Relaxed structures from a DFT study of Si on Hf's site near the interface of HfO2 on Si(001)

They can include metastable forms and reference structures, such as a clean host or a free molecule. Learned potentials proposed many of the starting structures, and made any amorphous part.

A periodic cell (H4Hf38O90Si105, charge -1, net moment 1 μB), relaxed in HSE06:
237
Lattice="10.8885 0 0 0 10.8885 0 -0.3885 -0.5417 31.6355" pbc="T T T"
O 6.583 9.638 0.046
O 1.33 4.284 0.108
O 1.421 9.444 0.162
Si 7.697 8.413 0.397
Si 0.165 10.476 0.386
Si 2.393 3.045 0.599
Si 0.011 5.223 0.591
Si 5.541 10.821 0.585
Si 5.86 4.993 0.741
Si 2.457 8.294 0.702
Si 7.505 3.208 0.799
Si 1.188 1.334 1.717
Si 9.382 9.474 1.738
Si 4.01 4.093 1.932
Si 9.384 4.054 1.943
Si 1.18 6.781 1.935
Si 6.739 6.819 1.904
Si 4.001 9.569 1.897
Si 6.67 1.393 2.012
Si 8.113 -0.016 3.202
Si 2.58 0.052 3.185
Si 10.743 2.626 3.208
Si 5.327 8.155 3.242
Si 10.682 8.153 3.228
Si 5.257 2.695 3.344
Si 2.617 5.457 3.254
Si 8.109 5.506 3.299
Si 1.203 9.544 4.535
Si 9.413 1.317 4.622
Si 1.235 4.042 4.552
Si 6.678 4.107 4.595
Si 3.947 6.821 4.615
Si 6.71 9.525 4.568
Si 3.897 1.343 4.658
Si 9.42 6.825 4.687
Si 5.318 -0.025 5.935
Si 8.03 2.709 5.931
Si 10.792 5.412 5.949
Si 2.557 8.179 5.921
Si 10.761 -0.028 5.968
Si 2.557 2.72 5.986
Si 5.303 5.448 5.96
Si 8.021 8.179 5.988
Si 1.205 1.347 7.329
Si 6.664 1.35 7.302
Si 3.941 4.085 7.327
Si 9.4 4.062 7.285
Si 1.237 6.794 7.314
Si 6.651 6.805 7.324
Si 3.938 9.51 7.282
Si 9.389 9.525 7.345
Si 2.582 -0.026 8.635
Si 8.037 5.425 8.622
Si 8.014 0 8.682
Si 5.305 2.705 8.661
Si 10.729 2.708 8.665
Si 2.587 5.445 8.689
Si 10.745 8.138 8.67
Si 5.269 8.155 8.659
Si 3.922 1.329 9.993
Si 9.378 1.364 10.042
Si 1.199 4.068 10.02
Si 6.696 4.073 9.995
Si 9.367 6.77 10.009
Si 1.23 9.509 10.011
Si 6.626 9.511 10.015
Si 3.937 6.811 10.058
Si -0.134 -0.017 11.346
Si 2.555 2.674 11.336
Si 5.346 5.432 11.334
Si 7.974 8.113 11.337
Si 5.261 -0.017 11.355
Si 8.034 2.737 11.392
Si 10.72 5.424 11.366
Si 2.553 8.162 11.406
Si 3.971 4.038 12.604
Si 9.354 9.488 12.624
Si 1.203 1.334 12.746
Si 6.622 1.364 12.673
Si 1.169 6.776 12.732
Si 9.393 4.096 12.791
Si 6.664 6.759 12.772
Si 3.916 9.533 12.764
Si 7.993 -0.035 13.918
Si 2.623 5.368 13.919
Si 5.28 2.731 14.017
Si 10.627 8.138 14.03
Si 2.553 0.007 14.136
Si -0.115 2.717 14.117
Si 5.259 8.119 14.077
Si 8.033 5.434 14.185
Si 9.275 1.338 15.318
Si 6.657 9.526 15.326
Si 3.951 1.413 15.448
Si 1.351 4.08 15.404
Si 3.845 6.736 15.366
Si 1.136 9.459 15.378
Si 6.601 4.051 15.463
Si 9.379 6.806 15.587
Si 2.024 7.639 16.536
Si 10.43 -0.223 16.578
Si 0.431 5.859 16.585
Si 5.49 0.147 16.659
Si 7.678 2.367 16.707
Si 5.092 5.326 16.752
Si 8.123 8.448 16.794
Si 2.971 3.041 16.859
O 6.613 1.215 17.244
O 9.316 9.569 17.266
O 4.074 4.163 17.418
H 8.337 2.931 17.915
O 5.77 6.22 17.926
H 2.348 7.988 17.935
O 4.76 10.241 17.875
O -0.071 0.395 18.039
O 0.374 5.162 18.054
O 7.494 8.346 18.315
O 2.6 2.389 18.359
Hf 1.178 1.278 19.402
Hf 6.003 7.501 19.425
Hf 9.457 9.873 19.457
O 3.989 7.773 19.565
O 2.044 10.368 19.633
O -0.166 2.698 19.748
O 9.611 6.492 19.714
Hf 3.956 9.888 19.668
Hf 10.536 4.753 19.813
O 0.066 8.797 19.844
O 5.997 2.669 19.957
O 8.197 0.577 20.068
Hf 3.957 3.065 20.162
O 4.364 0.917 20.312
O 4.96 4.991 20.395
O 8.753 3.898 20.452
O 2.518 4.517 20.542
O 7.219 6.33 20.506
O 5.839 9.568 20.498
O -0.234 0.274 20.722
Hf 6.339 0.765 20.936
Hf 6.847 4.218 20.909
Si 8.666 7.031 20.863
O 8.517 8.647 20.9
O 2.203 1.997 21.077
Hf 3.488 6.364 21.132
Hf 9.399 1.932 21.22
Hf 1.201 9.417 21.386
O 0.39 5.186 21.597
O 1.784 7.443 21.613
O 3.318 9.782 21.764
O 5.006 7.394 21.902
O 7.447 2.241 22.04
O 4.216 3.001 22.257
O 9.065 6.431 22.327
Hf 1.749 3.765 22.362
O -0.152 2.777 22.515
O 7.243 10.435 22.552
Hf 3.251 0.813 22.692
O 10.584 8.683 22.689
O 5.245 0.535 22.833
O 6.689 4.777 22.778
Hf 5.542 9.068 22.811
Hf 0.248 6.713 22.942
O 3.255 5.368 23
O 1.219 -0.184 23.115
O 9.333 0.663 23.19
Hf 8.806 9.413 23.244
O 7.279 8.054 23.329
O 2.115 2.23 23.675
Hf 5.017 4.131 23.836
Hf 7.314 1.262 23.974
Hf 0.247 1.436 24.047
O 0.931 5.026 24.049
Hf 7.674 6.115 24.031
O 1.677 7.679 24.324
O 3.265 -0.321 24.464
O 5.602 5.953 24.639
O 6.355 2.889 24.68
O 9.87 6.651 24.68
O 4.99 8.706 24.728
Hf 2.616 5.971 24.981
O 8.473 4.508 25.089
O 8.862 9.491 25.239
Hf 1.618 9.567 25.209
O 6.536 -0.004 25.322
O 3.595 4.201 25.325
O 0.25 2.862 25.511
O 8.472 1.576 25.596
O 0.674 0.383 25.748
Hf 10.411 4.768 25.713
O 4.325 1.596 25.818
O 7.532 7.044 25.859
Hf 4.649 -0.355 25.956
Hf 5.566 7.341 26.2
Hf 9.38 7.786 26.389
O 1.301 5.652 26.506
Hf 7.575 3.226 26.565
O 3.559 6.842 26.56
O 0.279 8.72 26.648
O 2.962 9.481 26.752
O 5.759 4.197 26.92
Hf 7.842 -0.184 26.999
Hf 4.002 3.054 26.951
O 6.052 9.156 27.126
O 9.585 3.43 27.216
Hf 0.215 1.819 27.335
O 9.759 5.998 27.381
O 6.942 1.599 27.655
O 2.129 2.715 27.703
O 9.669 0.423 27.772
O 8.777 8.892 27.964
O 4.364 0.309 28.069
Hf 2.129 6.532 28.12
O 5.906 6.76 28.202
O 1.248 0.174 28.525
Hf -0.258 9.7 28.623
O 7.677 4.302 28.712
O 3.373 5.033 28.691
Hf 2.924 9.873 28.703
O 4.868 2.905 28.91
Hf 5.754 4.859 28.906
O 1.52 8.368 28.912
Hf 9.711 4.645 28.951
O 6.992 -0.436 29.085
O 0.04 2.944 29.168
O 0.867 5.401 29.2
Hf 6.281 8.546 29.219
Hf 5.685 1.099 29.28
Hf 1.921 3.632 29.487
O 4.333 8.688 29.472
O 7.504 7.44 30.485
O 10.141 10.13 30.507
O 2.613 2.239 30.757
O 5.333 4.927 30.838
O 4.775 0.264 30.903
O 9.667 5.08 30.917
H 7.343 2.262 30.977
H 2.697 7.063 31.174

A periodic cell (H4Hf39O90Si104), relaxed in r2SCAN:
237
Lattice="10.8885 0 0 0 10.8885 0 -0.3885 -0.5417 31.6355" pbc="T T T"
O 1.305 4.288 0.146
O 1.314 9.365 0.16
Si 7.654 8.383 0.345
Si 0.114 10.459 0.396
Si 5.393 10.741 0.438
Si 2.372 3.045 0.562
Si 10.873 5.207 0.624
Si 7.45 3.183 0.707
Si 5.82 4.991 0.715
Si 2.383 8.229 0.653
Si 1.178 1.306 1.672
Si 9.318 9.444 1.704
Si 6.57 1.337 1.848
Si 3.938 9.496 1.837
Si 9.334 3.994 1.894
Si 3.977 4.074 1.906
Si 1.146 6.746 1.948
Si 6.72 6.791 1.88
Si 2.545 -0.001 3.134
Si 8.016 -0.046 3.11
Si 10.703 2.573 3.154
Si 2.581 5.412 3.238
Si 5.281 8.107 3.194
Si 10.628 8.123 3.195
Si 5.225 2.637 3.265
Si 8.076 5.45 3.259
Si 9.35 1.26 4.541
Si 1.191 3.984 4.506
Si 6.642 4.039 4.534
Si 1.163 9.498 4.488
Si 6.658 9.483 4.509
Si 3.873 1.284 4.593
Si 3.915 6.771 4.579
Si 9.39 6.765 4.642
Si 5.277 -0.082 5.891
Si 10.702 -0.084 5.902
Si 7.993 2.649 5.877
Si 2.52 2.651 5.922
Si 5.268 5.375 5.902
Si 10.757 5.351 5.909
Si 2.517 8.125 5.876
Si 7.978 8.122 5.922
Si 9.366 3.992 7.235
Si 3.902 9.446 7.236
Si 1.163 1.277 7.26
Si 6.634 1.285 7.253
Si 3.905 4.01 7.265
Si 1.208 6.727 7.268
Si 6.621 6.733 7.253
Si 9.351 9.455 7.284
Si 2.535 -0.096 8.584
Si 7.981 -0.077 8.635
Si 5.266 2.635 8.612
Si 10.696 2.629 8.612
Si 2.558 5.364 8.64
Si 8.002 5.36 8.569
Si 5.238 8.069 8.599
Si 10.707 8.068 8.62
Si 3.885 1.25 9.941
Si 6.66 4.006 9.937
Si 9.355 1.278 9.995
Si 1.17 3.981 9.966
Si 3.917 6.722 10.005
Si 9.338 6.695 9.962
Si 1.194 9.43 9.964
Si 6.6 9.412 9.956
Si 5.218 -0.131 11.295
Si 10.722 -0.111 11.328
Si 2.518 2.586 11.302
Si 7.999 2.663 11.329
Si 10.693 5.336 11.32
Si 5.322 5.351 11.31
Si 7.952 8.034 11.311
Si 2.525 8.072 11.353
Si 6.599 1.25 12.573
Si 3.94 3.946 12.565
Si 9.335 9.387 12.628
Si 1.181 1.234 12.723
Si 9.361 4.008 12.736
Si 1.153 6.684 12.684
Si 3.877 9.428 12.728
Si 6.646 6.683 12.75
Si 7.958 -0.099 13.892
Si 5.233 2.559 13.934
Si 2.603 5.281 13.903
Si 10.624 8.016 14.042
Si 2.515 -0.12 14.134
Si -0.157 2.625 14.072
Si 5.238 8.047 14.066
Si 8.033 5.351 14.16
Si 9.265 1.244 15.304
Si 6.598 3.865 15.302
Si 6.625 9.481 15.3
Si 3.929 1.267 15.433
Si 1.304 3.971 15.35
Si 3.845 6.643 15.358
Si 1.113 9.336 15.423
Si 9.393 6.689 15.621
Si 5.073 5.054 16.575
Si 0.471 5.723 16.634
Si 2.04 7.529 16.59
Si 10.392 10.573 16.609
Si 5.482 0.081 16.731
Si 7.68 2.307 16.689
Si 8.077 8.353 16.714
Si 2.889 2.881 16.802
O 6.623 1.163 17.26
O 4.012 3.995 17.294
O 9.187 9.543 17.312
O 5.888 5.68 17.805
H 8.322 2.95 17.864
O -0.084 0.385 18.035
O 0.653 4.93 18.041
H 2.381 7.862 17.994
O 7.142 8.018 17.975
O 4.766 10.291 18.018
O 2.588 2.293 18.333
Hf 5.963 6.997 19.213
O 9.731 6.327 19.38
Hf 9.394 10.194 19.426
Hf 1.246 1.25 19.463
O 1.989 10.247 19.596
O -0.135 2.643 19.739
O 4.131 7.814 19.658
Hf -0.199 4.717 19.815
Hf 3.989 9.907 19.822
O 6.037 2.815 20.026
O -0.244 8.753 19.953
O 8.222 0.865 20.09
Hf 4.011 3.153 20.162
O 8.081 9.024 20.249
O 5.038 5.198 20.336
O 4.388 1.035 20.413
O 7.334 6.33 20.442
O 8.877 3.933 20.527
O 2.62 4.588 20.568
Hf 9.062 7.426 20.819
O -0.208 0.302 20.854
O 5.697 9.834 20.912
Hf 6.395 0.925 21.042
Hf 6.98 4.353 20.965
O 2.243 2.067 21.075
Hf 9.458 2.085 21.34
Hf 3.542 6.477 21.265
Hf 1.071 9.44 21.426
O 0.542 5.242 21.593
O 1.8 7.547 21.634
O 3.023 10.062 21.808
O 7.497 2.405 22.135
O 5.001 7.46 22.142
O 4.211 3.131 22.283
Hf 1.862 3.803 22.404
O 10.274 8.423 22.372
O 9.194 6.108 22.467
O -0.018 2.869 22.572
O 7.488 -0.326 22.677
Hf 3.465 0.934 22.697
O 6.68 4.905 22.813
Hf 5.916 9.047 22.85
O 5.423 0.76 22.976
Hf 0.273 6.639 23.047
O 3.27 5.436 23.074
O 7.683 8.128 23.175
O 9.365 0.985 23.344
Hf 9.165 9.759 23.459
O 0.554 10.312 23.491
O 2.149 2.136 23.662
Hf 5.061 4.243 23.92
Hf 7.826 6.166 24.022
Hf 7.346 1.411 24.075
O 0.982 5.016 24.137
Hf 0.301 1.536 24.2
O 3.172 -0.329 24.384
O 1.658 7.708 24.372
O 5.617 6.043 24.703
O 5.152 8.856 24.718
O 6.413 3.046 24.78
O 9.974 6.749 24.804
Hf 2.664 6.039 25.081
O 8.538 4.613 25.187
Hf 1.581 9.602 25.293
O 6.574 0.137 25.424
O 3.614 4.244 25.41
O 8.949 9.665 25.384
O 4.297 1.647 25.59
O 0.307 2.953 25.599
O 8.495 1.69 25.743
Hf 10.482 4.868 25.818
O 7.586 7.223 25.793
Hf 4.628 -0.286 25.874
O 0.79 0.508 25.903
Hf 5.619 7.457 26.202
Hf 9.378 7.858 26.507
O 1.353 5.769 26.607
O 3.604 6.994 26.588
Hf 7.636 3.351 26.672
O 0.3 8.777 26.759
O 3.008 9.621 26.818
Hf 4.099 2.969 26.943
O 5.76 4.23 26.981
Hf 7.843 -0.057 27.094
O 6.086 9.274 27.157
O 9.654 3.531 27.304
Hf 0.278 1.908 27.449
O 9.772 6.105 27.475
O 2.221 2.852 27.717
O 6.909 1.728 27.751
O 9.698 0.538 27.86
O 4.368 0.567 27.983
O 6.031 6.826 28.147
O 8.771 8.995 28.056
Hf 2.211 6.726 28.213
O 1.294 0.306 28.626
O 7.712 4.391 28.737
Hf -0.2 9.809 28.675
O 3.452 5.257 28.792
Hf 3.027 10.039 28.793
Hf 5.768 4.967 28.916
O 4.835 3.023 29
Hf 9.774 4.745 29.022
O 1.58 8.557 29.013
O 6.957 -0.33 29.171
O 0.149 3.078 29.235
Hf 6.321 8.605 29.197
Hf 5.662 1.217 29.326
O 0.927 5.545 29.258
O 4.338 8.622 29.322
Hf 2.052 3.787 29.484
O 7.518 7.418 30.442
O 10.094 10.193 30.535
O 4.491 0.08 30.708
O 2.65 2.321 30.735
O 5.321 5.024 30.849
H 7.286 2.279 30.869
O 9.646 5.149 30.978
H 2.619 7.005 31.118
O 6.115 9.047 31.575

A periodic cell (H8Hf77O180Si209), relaxed in HSE06:
474
Lattice="10.8885 10.8885 0 -10.8885 10.8885 0 -0.3885 -0.5417 31.6355" pbc="T T T"
O 6.56 9.628 0.042
O -4.298 9.667 0.024
O 1.321 15.182 0.1
O 1.32 4.287 0.174
O 1.414 9.454 0.165
O 1.405 20.327 0.16
Si -3.203 8.424 0.37
Si 7.689 8.415 0.384
Si 0.157 10.486 0.387
Si 0.157 21.365 0.396
Si 2.392 3.061 0.583
Si 0.016 5.229 0.62
Si -5.351 10.842 0.556
Si 5.515 10.807 0.579
Si 2.384 13.938 0.574
Si -0.001 16.111 0.586
Si 2.449 8.296 0.688
Si -5.006 15.86 0.728
Si 5.844 15.882 0.74
Si 2.455 19.181 0.677
Si -3.364 14.088 0.784
Si 7.493 14.1 0.782
Si 1.199 1.334 1.697
Si -1.51 9.468 1.719
Si 9.375 9.47 1.733
Si 1.19 12.226 1.704
Si -1.514 4.05 1.934
Si 4.02 4.084 1.918
Si -4.15 6.822 1.883
Si 1.189 6.788 1.938
Si 6.742 6.81 1.885
Si -6.885 9.569 1.864
Si 3.992 9.554 1.895
Si -1.499 14.937 1.941
Si 3.999 14.97 1.921
Si 1.18 17.67 1.917
Si -4.214 12.282 1.992
Si 6.661 12.275 1.985
Si -0.141 2.622 3.19
Si 2.631 5.454 3.241
Si 5.33 8.142 3.23
Si -5.563 8.156 3.219
Si -0.204 8.159 3.215
Si -8.304 10.934 3.166
Si -2.775 10.867 3.181
Si 2.577 10.937 3.174
Si 8.107 10.871 3.189
Si -0.138 13.511 3.202
Si 2.614 16.341 3.24
Si -0.204 19.039 3.218
Si -2.787 5.503 3.283
Si -5.621 13.58 3.331
Si 5.256 13.576 3.328
Si -2.779 16.389 3.29
Si 1.243 4.038 4.527
Si -4.174 9.52 4.539
Si 1.204 9.541 4.519
Si 1.241 14.923 4.538
Si 1.21 20.427 4.517
Si -4.211 4.101 4.575
Si -6.935 6.816 4.594
Si 3.955 6.813 4.607
Si 6.71 9.516 4.55
Si -6.981 12.222 4.637
Si -1.47 12.194 4.602
Si 3.902 12.221 4.64
Si 9.418 12.201 4.601
Si -4.203 14.987 4.585
Si -1.461 6.817 4.66
Si -1.462 17.704 4.674
Si -2.854 2.706 5.914
Si -5.578 5.439 5.946
Si -0.088 5.407 5.927
Si -8.322 8.172 5.908
Si 2.561 8.173 5.908
Si -5.557 10.851 5.917
Si 5.32 10.852 5.923
Si -2.849 13.585 5.918
Si -0.09 16.287 5.939
Si -0.121 -0.034 5.951
Si 2.565 2.715 5.961
Si 5.311 5.437 5.951
Si -2.858 8.176 5.954
Si 8.025 8.172 5.973
Si -0.124 10.85 5.955
Si 2.563 13.598 5.969
Si 1.217 1.344 7.303
Si -1.479 4.06 7.263
Si 3.949 4.071 7.309
Si -4.213 6.802 7.288
Si 1.243 6.784 7.296
Si 6.66 6.794 7.308
Si -6.93 9.497 7.265
Si -1.492 9.507 7.321
Si 3.941 9.5 7.269
Si 9.398 9.515 7.324
Si -4.209 12.221 7.287
Si 1.214 12.22 7.307
Si 6.67 12.23 7.282
Si -1.476 14.931 7.273
Si 3.95 14.957 7.306
Si 1.25 17.666 7.296
Si -0.144 2.71 8.647
Si -2.834 5.432 8.609
Si -5.588 8.135 8.642
Si 2.583 10.849 8.632
Si -8.284 10.863 8.612
Si -5.572 13.578 8.647
Si -2.844 16.295 8.61
Si 2.595 5.434 8.678
Si -0.139 8.128 8.662
Si 5.276 8.144 8.65
Si -2.859 10.862 8.675
Si 8.022 10.88 8.668
Si -0.145 13.571 8.658
Si 5.31 13.581 8.655
Si 2.6 16.31 8.679
Si -0.133 19.013 8.652
Si -1.5 1.369 10.009
Si -4.19 4.087 9.963
Si 1.215 4.059 10.018
Si -6.907 6.773 10.029
Si -1.495 6.758 10.016
Si 3.946 6.795 10.046
Si -9.629 9.497 9.967
Si -4.241 9.486 10.013
Si 1.23 9.493 10.008
Si 6.635 9.5 10.002
Si -6.951 12.212 9.987
Si -1.487 12.216 10.033
Si 3.925 12.2 9.989
Si -4.181 14.936 9.982
Si 1.219 14.923 10.01
Si -1.509 17.64 9.988
Si -0.102 -0.014 11.297
Si 5.355 5.41 11.328
Si -8.281 8.146 11.348
Si 7.984 8.095 11.326
Si 2.581 2.676 11.351
Si -2.841 2.772 11.352
Si -5.539 5.392 11.373
Si -0.129 5.42 11.4
Si -2.9 8.085 11.359
Si 2.557 8.148 11.408
Si -0.121 10.844 11.384
Si -5.615 10.851 11.358
Si 5.263 10.851 11.365
Si 2.567 13.535 11.364
Si -2.841 13.581 11.378
Si -0.16 16.278 11.35
Si 3.993 4.041 12.636
Si 9.392 9.492 12.555
Si 6.616 12.311 12.606
Si 1.242 17.636 12.638
Si 1.222 1.318 12.728
Si -1.522 9.45 12.658
Si -4.252 12.224 12.678
Si 3.976 14.877 12.666
Si -1.487 4.092 12.791
Si -4.213 6.73 12.8
Si 6.67 6.733 12.76
Si 1.226 6.762 12.786
Si -6.958 9.5 12.756
Si 3.914 9.496 12.779
Si 1.232 12.193 12.79
Si -1.485 14.929 12.769
Si 8.035 10.938 13.783
Si -0.157 19.017 13.901
Si 2.717 5.383 14.038
Si -2.913 10.804 13.957
Si -5.583 13.602 14.044
Si 2.612 16.237 13.955
Si -0.083 2.718 14.104
Si -5.632 8.093 14.108
Si -0.237 8.114 14.09
Si 5.262 8.08 14.094
Si -8.328 10.863 14.131
Si 5.296 13.559 14.108
Si -2.843 5.402 14.235
Si 2.589 10.859 14.206
Si -0.113 13.578 14.152
Si -2.851 16.259 14.155
Si 6.714 9.59 15.103
Si -1.597 1.344 15.264
Si -1.612 12.176 15.325
Si 1.363 4.065 15.42
Si -7.042 6.709 15.396
Si -9.736 9.408 15.364
Si 1.167 9.426 15.443
Si -4.258 9.487 15.388
Si -6.936 12.266 15.431
Si -1.366 17.637 15.358
Si -4.274 4.028 15.534
Si -4.255 14.899 15.515
Si 1.356 14.936 15.458
Si 3.973 6.71 15.569
Si -1.505 6.783 15.642
Si 4.018 12.187 15.592
Si 8.183 8.354 16.347
Si 10.373 10.598 16.495
Si 0.445 5.831 16.634
Si 2.059 7.612 16.623
Si -0.457 10.642 16.616
Si 0.403 16.716 16.633
Si 2.017 18.488 16.568
Si 5.65 10.864 16.749
Si -5.45 11.005 16.712
Si -3.202 13.185 16.741
Si 7.731 13.213 16.74
Si -5.784 5.337 16.832
Si 2.939 2.956 16.864
Si -2.791 8.417 16.873
Si 2.998 13.903 16.902
Si 5.189 5.173 17.002
O 9.195 9.514 17.137
O 7.119 7.697 17.33
O -1.585 9.55 17.271
O 6.744 11.989 17.279
O -4.306 12.066 17.273
O 4.056 4.028 17.484
O 4.095 15.034 17.471
H -2.463 2.865 17.934
O -6.248 10.256 17.908
H -2.539 13.739 17.946
O -0.194 0.35 17.978
O -5.144 6.289 17.966
H 2.308 7.966 18.037
O 5.173 9.9 18.004
O -0.129 11.338 18.038
H 2.322 18.865 17.96
O 0.415 5.109 18.074
O 0.126 16.163 18.125
O -8.37 13.139 18.31
O -3.386 8.368 18.406
O 2.541 13.315 18.377
O -5.012 16.6 18.383
Hf 6.097 7.843 19.013
Hf 9.313 10.172 19.245
Hf 1.142 1.216 19.429
Hf 1.122 12.2 19.419
Hf -1.522 9.838 19.464
O -9.092 10.143 19.517
O 2.027 10.407 19.489
Hf -4.932 7.509 19.576
O -6.979 7.785 19.58
O 4.099 7.868 19.609
O 7.802 8.915 19.575
O -2.121 16.945 19.608
O -0.233 2.606 19.701
Hf -7.082 9.876 19.698
Hf 3.931 9.973 19.748
O -1.073 6.428 19.838
O 0.038 8.838 19.783
O -0.259 13.599 19.75
Hf -0.705 15.574 19.813
Hf -0.089 4.681 19.917
O 6.042 13.664 19.934
O -2.767 11.445 20.038
O -4.985 13.735 20.037
O -0.579 19.514 19.961
O 8.145 11.627 20.067
O 4.428 11.905 20.106
Hf -7.041 13.944 20.189
Hf 3.996 14.015 20.158
O -6.576 11.804 20.294
O 2.131 4.265 20.438
O -3.563 6.306 20.448
Hf -4.159 15.636 20.425
O 4.991 15.977 20.405
O -5.172 9.564 20.523
O -2.388 14.567 20.473
O -2.018 3.949 20.59
O 4.613 4.959 20.593
O 6.665 6.862 20.629
O 2.57 15.434 20.552
O -0.282 11.155 20.738
O -0.318 0.218 20.752
O 5.716 9.742 20.775
Hf -3.968 4.276 20.92
Si -2.122 6.98 20.878
O -2.369 8.595 20.907
Hf -4.589 11.713 20.922
Hf -2.262 18.412 20.898
Hf 6.305 11.77 20.976
O -8.776 12.684 21.083
O 2.204 12.889 21.076
Hf 3.429 17.254 21.121
Hf 3.535 6.599 21.221
Hf -1.51 2.03 21.296
Hf -9.957 9.358 21.346
Hf -1.612 12.791 21.256
Hf 1.113 9.486 21.352
O 0.337 16.05 21.429
O 1.634 18.343 21.541
O 1.732 7.525 21.594
O -7.946 9.904 21.716
O 3.14 9.984 21.678
O 0.408 5.221 21.774
O -5.825 7.399 21.795
O -3.491 12.938 22.115
O 7.406 13.225 22.075
O 4.266 13.891 22.229
O 4.668 7.612 22.336
O -6.914 13.826 22.282
Hf 1.661 14.619 22.276
O -1.834 16.963 22.329
O -0.769 19.285 22.329
Hf 1.748 3.757 22.448
O -1.818 6.454 22.394
O -0.126 2.801 22.546
O -3.646 10.376 22.535
O -0.2 13.645 22.494
O -4.253 15.726 22.472
O 7.411 10.532 22.628
O -0.311 8.723 22.714
Hf -7.618 11.704 22.666
O -4.191 4.831 22.783
Hf -5.244 9.018 22.81
O -5.671 11.347 22.819
Hf 3.211 11.707 22.813
Hf 5.736 9.158 22.865
O 5.256 11.425 22.87
Hf 0.123 17.468 22.908
O 3.185 5.365 22.967
Hf 0.269 6.758 23.016
O 7.564 8.109 22.978
O 3.219 16.308 22.983
O 1.197 10.731 23.185
Hf -2.075 9.433 23.303
O -1.579 11.526 23.263
O 9.268 11.817 23.287
O -3.593 8.043 23.401
Hf 9.075 9.73 23.444
O -10.438 10.257 23.416
Hf -5.831 15.092 23.622
O 2 2.041 23.668
O 2.079 13.174 23.672
Hf 4.992 15.086 23.8
Hf -3.183 16.966 23.891
Hf -3.647 12.139 23.996
Hf 7.257 12.263 24.041
O 0.868 15.855 23.984
O 0.935 5.023 24.146
Hf -3.19 6.101 24.075
Hf 0.209 12.335 24.06
Hf 0.167 1.487 24.197
O -7.841 10.456 24.341
O 1.528 18.532 24.266
O 1.689 7.681 24.368
O 5.632 5.95 24.55
O 3.272 10.524 24.498
O -5.287 5.985 24.627
O -4.606 13.824 24.604
O -1.018 6.683 24.745
O -5.956 8.687 24.679
O 6.293 13.869 24.722
O -1.025 17.549 24.693
O 5.157 8.795 24.782
Hf 2.538 16.869 24.946
Hf 2.646 5.948 24.994
O -2.394 4.519 25.149
O -2.466 15.41 25.051
O 3.623 4.16 25.208
Hf -9.434 9.517 25.215
Hf 1.592 9.572 25.246
O -2.072 9.51 25.298
O -4.424 10.85 25.32
O 3.577 15.127 25.302
O 8.873 9.587 25.358
O 6.532 10.973 25.395
O 0.211 13.756 25.515
O 0.247 2.902 25.587
O -6.667 12.386 25.569
O -2.499 12.482 25.62
O 8.447 12.54 25.662
Hf -0.527 15.649 25.702
O -3.356 18.029 25.677
Hf -0.453 4.822 25.782
Hf -6.358 10.463 25.839
O 0.66 11.292 25.77
O 4.277 12.485 25.839
O -3.382 7.029 25.914
O -10.205 11.311 25.857
Hf 4.651 10.536 26.009
Hf -5.364 7.325 26.206
Hf 5.599 7.348 26.158
Hf -1.558 7.808 26.445
Hf -1.578 18.641 26.437
O -7.396 6.847 26.514
O 3.605 6.854 26.536
O 1.232 16.536 26.471
O 1.347 5.68 26.551
Hf -3.351 14.154 26.561
Hf -3.301 3.294 26.656
O 0.24 8.746 26.68
O -7.985 9.457 26.726
O 0.22 19.561 26.693
O 2.939 9.49 26.795
Hf -6.843 13.836 26.763
Hf 3.984 13.985 26.933
O -5.177 15.088 26.885
Hf -3.12 10.736 26.993
O 5.744 15.136 26.95
O -4.915 9.148 27.104
Hf 7.821 10.758 27.076
O 6.063 9.168 27.155
O -1.341 14.331 27.203
O -1.285 3.456 27.296
Hf 0.189 12.715 27.342
Hf 0.237 1.84 27.423
O -1.101 6.038 27.439
O -1.218 16.877 27.383
O 2.194 2.772 27.625
O -4.082 12.536 27.603
O 6.938 12.546 27.733
O 2.108 13.638 27.69
O -1.23 0.449 27.831
O -1.275 11.342 27.772
O -2.175 8.921 28.006
O 8.747 8.896 28.008
O -6.611 11.268 27.963
Hf 2.16 6.62 28.14
O 4.358 11.204 28.096
Hf 2.065 17.43 28.091
O -5.053 6.783 28.213
O 5.98 6.768 28.154
O 1.214 11.097 28.528
Hf -0.296 9.742 28.628
O -9.655 11.08 28.58
O -3.198 4.359 28.725
Hf -7.99 9.882 28.659
Hf 2.903 9.908 28.747
O -3.268 15.164 28.671
O 3.315 15.961 28.688
Hf -0.285 20.594 28.652
O 3.438 5.205 28.774
Hf -5.13 4.885 28.924
O 1.484 8.422 28.946
O -6.173 13.832 28.853
O 4.834 13.828 28.91
Hf -5.214 15.765 28.863
O 1.505 19.266 28.916
Hf -1.103 4.675 28.995
O -3.975 10.512 29.037
Hf -1.239 15.517 28.956
O 6.957 10.482 29.118
O 0.158 2.992 29.197
O 0.934 5.423 29.205
Hf -4.623 8.58 29.194
Hf 6.266 8.552 29.207
Hf -5.315 12.028 29.221
O 0.005 13.842 29.167
O 0.8 16.302 29.166
Hf 5.65 12.026 29.312
Hf 2.083 3.677 29.412
O 4.299 8.647 29.429
O -6.556 8.778 29.485
Hf 1.891 14.548 29.469
O -3.411 7.445 30.46
O 7.502 7.449 30.475
O 10.109 10.133 30.528
O -0.769 10.158 30.52
O 2.598 13.142 30.731
O -8.25 13.183 30.749
O -5.597 4.938 30.848
O -5.514 15.772 30.82
O -1.207 5.111 30.949
O 4.707 11.126 30.901
O -6.126 11.201 30.896
O -1.257 15.954 30.924
H -3.521 13.155 30.967
H 7.321 13.162 30.957
H 2.684 17.95 31.145
H 2.69 7.071 31.161
